First-principles data

TiN(111), with a full layer of O in the places of the next N, and H on one O in three, C atom (bonded to H and 2 C; one of 5 alike) of intact adsorbed benzaldehyde, coverage 1.08 per nm² | RPBE ΔSCF on r2SCAN+rVV10 geometries (remark: not checked against measurements; an idealized termination; a bond of the surface opens) | core-level C 1s binding-energy shift (relative to C bonded to H and 2 C in gaseous benzaldehyde, a mean over 5 such atoms, after adding the adsorbate-free surface's work function): -2.93 eV